Computed values

Crystal, Space group, System, Method, Remark, Substitution energy E_sub [eV]
AlAs, No. 136, "Se_As, 1-in-16 replacement", PBEsol, -, 0.39
CrPt2Pd, No. 123, "Co_Cr, 1-in-8 replacement", HSE06, doubtful: it includes the strain energy of another functional's geometry, 0.12
Sc2VNi9, No. 123, "Zr_V, 1-in-4 replacement", GAM, doubtful: it includes the strain energy of another functional's geometry, -0.60
TaSi2C3, No. 8, "Hf_Ta (site 2 of 2), 1-in-6 replacement", PBEsol, -, -0.67